{"compound": "AgH₂SO₅", "space_group": "P1̄, #2", "system": "neutral Ag vacancy (site 2 of 2), 36-atom supercell", "method": "PBE0", "calculated occupied-unoccupied gap [eV]": 2.012, "cell spin magnetic moment [μ_B]": 1, "maximum local spin moment [μ_B]": 0.528}
{"compound": "Ni₄Zr₃Si₄", "space_group": "Immm, #71", "method": "PET-OMat-S (machine-learned potential)", "Debye temperature from elastic wave velocities [K]": 533.4}
{"compound": "Te₂O₃F₂", "space_group": "P1̄, #2", "system": "P-for-O substitution (site 3 of 3), on 1 of 12 sublattice sites", "method": "HSE06+D3", "calculated max. energy gap near EF [eV]": 1.951, "calculated occupied-unoccupied gap [eV]": 1.951, "cell spin magnetic moment [μ_B]": 1, "maximum local spin moment [μ_B]": 0.407}
{"compound": "AlZn₄Pd₅", "space_group": "P4/mmm, #123", "method": "DFT (PBEsol)", "remark": "without LO-TO splitting", "maximum zone-center phonon frequency (no LO-TO splitting) [cm⁻¹]": 296}
{"compound": "Sr2Au4GaAl3", "space_group": "P-4m2", "system": "neutral Ga-on-Al antisite (4-fold site), 30-atom cell", "method": "rMS-RPBEl", "density of states within about 0.4 eV of the Fermi energy [states/eV per atom]": 0.437}
{"compound": "Cd5HgSSe5", "space_group": "R3", "system": "neutral H interstitial, 24-atom cell", "method": "DFT (PBEsol)", "remark": "doubtful: the moment doesn't fit the electron count, so bands are partly filled on this k-mesh", "cell spin magnetic moment [μ_B]": 0.555, "maximum local spin moment [μ_B]": 0.104}
{"compound": "Bi₂Sb₂S₃Te₃", "space_group": "Pm, #6", "system": "two-dimensional crystal, 1-layer", "method": "DFT-LDA", "hole effective mass (harmonic mean over directions) [m_0]": 0.414}
{"compound": "A-type Y₂O₃(101̄1) slab", "space_group": "P3̄m1, #164", "system": "thickness t = 5.5 Å", "method": "r2SCAN meta-GGA", "EA [eV]": 1.33, "experiment": "Y2O3 (Ia-3): electron affinity 1.84 eV"}
{"compound": "PdK₂F₄(110) slab", "space_group": "C2/m, #12", "system": "thickness t = 5.0 Å", "method": "HSE06 hybrid DFT", "IP [eV]": 5.77}
{"compound": "Sn₄Co₂Rh₂SrBa", "space_group": "Imma, #74", "method": "r²SCAN+rVV10", "density of states within about 0.4 eV of the Fermi energy [states/eV per atom]": 0.759, "mixing enthalpy with respect to P4/nmm BaRhCoSn₂ and P4/nmm SrRhCoSn₂ [meV atom⁻¹]": 2.633}
{"compound": "TlOCl", "space_group": "Pmmn, #59", "system": "two-dimensional crystal, 3 ML", "method": "HSE06+D3", "calculated band gap [eV]": 2.06}
{"compound": "Al₇As₆Sb", "space_group": "R3m, #160", "system": "neutral H interstitial, 42-atom host supercell, chemical potentials taken from the elemental phases", "method": "AM05", "remark": "doubtful: it includes the strain energy of another functional's geometry", "defect formation enthalpy ΔHf [eV]": 1.20}
{"compound": "VCuAl", "space_group": "P4/nmm", "system": "Ta substituting for V, 1 in 8", "method": "HSE06 hybrid DFT", "substitution energy E_sub [eV]": 0.61}
{"compound": "Cd₅Se₃Te₂", "space_group": "I4̄m2, #119", "system": "neutral Cd vacancy (site 2 of 3), 30-atom host supercell, chemical potentials taken from the elemental phases", "method": "r2SCAN meta-GGA", "remark": "doubtful: it includes the strain energy of another functional's geometry", "defect formation enthalpy ΔHf [eV]": 3.55}
{"compound": "Ba2Ir3AgSn4", "space_group": "P-4m2", "system": "neutral Ba vacancy, 30-atom cell, from the pure elements", "method": "r2SCAN meta-GGA", "defect formation enthalpy ΔHf [eV]": 3.68}
{"compound": "Ti₄CO₅", "space_group": "C2/m, #12", "method": "DFT (PBEsol)", "bulk modulus B [GPa]": 148}